First-principles data

## reduced-density amorphous InGaZnO4 (ρ = 5.53 g cm⁻³), O atom (bonded to 1 Ga and 2 Zn; 3.19 Å from the defect) at an O vacancy holding one H (charge +1; as H on metal; the missing O was bonded to 1 Ga and 2 Zn; nearest metals Zn at 2.1 Å, Ga at 2.2 Å, Zn at 2.5 Å, Zn at 3.3 Å and Ga at 3.8 Å)
DFT (r2SCAN) results
remark: such values missed their lab check; a learned potential made the glass; includes a lasting rearrangement of the glass
quadrupole coupling C_Q of ¹⁷O: 5.34 MHz
field-gradient asymmetry η: 0.38

## free-standing ZrO2 slab (parent phase: tetragonal P42/nmc, orientation: (100), cation layers: 8), indexed on a 3.6 × 3.6 × 5.2 Å cell, at -1.5% biaxial strain, bare
r2SCAN on r2SCAN+rVV10 geometries results
remark: not checked against measurements
energy of the equally strained crystal that it was cut from relative to the bulk monoclinic (P21/c) phase without strain: 100.9 meV per cation

## the reaction CNH2* → CNH* + H* on Mo(111)
rev-vdW-DF2 results
remark: not checked against measurements
reaction energy (each species adsorbed separately): -0.40 eV

## amorphous indium gallium zinc oxide with an atomic ratio of In:Ga:Zn = 2:1:1, O atom (bonded to 3 In and 1 Zn; 3.50 Å from the defect) at an O vacancy (charge 0; the missing O was bonded to 2 In, 1 Ga and 1 Zn; nearest metals Zn at 1.4 Å, In at 2.3 Å, In at 2.4 Å, Ga at 2.4 Å and Zn at 3.5 Å)
DFT (r2SCAN) results
remark: such values missed their lab check; a learned potential made the glass; it may ionize in a larger cell
quadrupole coupling C_Q of ¹⁷O: 2.32 MHz
field-gradient asymmetry η: 0.58

## Ru(0001), with a full layer of H in fcc hollows, I atom (bonded to 3 Ru of the surface) of reacted SiI4 (split into I3Si (on Ru) and I (on Ru)), coverage 0.99 per nm²
r2SCAN on r2SCAN+rVV10 geometries results
remark: other products may be lower
Bader charge of I (ground state): -0.07 e
Bader charge of I (with the core hole, counting its charge): 0.12 e
adsorbate's gain of Bader electrons with the core hole (which overstates the charge transfer): 0.86

## heavily fluorine-doped β-Ga2O3 (C2/m) with dopants occupying 5.56% of the oxygen sites (3.2×10²¹ atoms/cm³), periodic array of neutral dopants, site beside 3 Ga (1 of them tetrahedral), at the undoped r2SCAN lattice, site symmetry m, no spin-orbit coupling
TASK on r2SCAN geometries results
remark: the same calculation in HSE06 missed its lab check; another form is close in energy, and other methods may prefer it
calculated change in the band gap (undoped host with as many electrons in jellium): -0.112 eV
rise of the absorption edge (undoped host with as many electrons in jellium): 1.733 eV
optical effective mass (undoped host with as many electrons in jellium): 0.593 m_e
unscreened plasma energy (undoped host with as many electrons in jellium): 2.72 eV

## amorphous indium gallium zinc oxide with an atomic ratio of In:Ga:Zn = 3:1:2, In atom (with a share of the trapped electrons; neighbours O at 2.15, 2.22 and 2.49 Å; nearest metal Zn at 2.96 Å; 3.93 Å from the defect) at interstitial H (charge -1; as a hydroxyl; nearest metals Zn at 2.4 Å, Zn at 2.4 Å, Zn at 2.6 Å, In at 2.6 Å and In at 2.7 Å)
HSE06 ΔSCF on r2SCAN geometries results
remark: not checked against measurements; a learned potential made the glass; it may ionize in a larger cell; metals trap two of the electrons, and in HSE06 such forms are almost never as stable as charge +1; without the cell's charged background, about 0.2 eV higher per unit of positive charge
core-level In 3d binding-energy shift (relative to its element's mean in the defect-free film): -0.98 eV

## amorphous hydrogenated silicon carbonitride (a-SiCN:H) containing 39 at.% hydrogen (Si36N22C28H54 model), reaction Si-CH3 + HCl → Si-Cl + CH4 of one molecule with one Si-CH3 bond, at one 1.87 Å bond picked as typical, with the attacked Si bonded to 1 H and 3 C, and the leaving C to 3 H and 1 Si at angles of 105°, 113° and 114° to the bond
r2SCAN+rVV10 results
remark: the glass is a bond-switching model
zero-point correction to the energy of the molecule beside the bond before it reacts (relative to the free gas and the empty glass): 0.05 eV
zero-point correction to the reaction energy (from the free gas and the empty glass, with the by-product removed to the gas): 0.07 eV